First-principles data

Calculations on the (11-20) surface of CaPtGa (P-6m2) (10.7 Å film) with r2SCAN+SOC yield a WF of 3.65 eV.